Computed values

## rhombohedral GeAs₂Te₄ in R3̄m, under biaxial strain of +2.4% in the (0001) plane
evGW0@r2SCAN results
remark: doubtful
calculated band gap: 0.3 eV